Calculated properties

We ran r²SCAN+D3(BJ) on Mo3S2Se6W (Cm, monoclinic) ((100) plane strained biaxially by -4.5%) and found that its mean atomic volume is 18.5 Å³ per atom.